Simulation summary

formula, theory, spacing [Å]
La2O3 (0001) with a Pd (001) overlayer, r2SCAN+rVV10, 1.92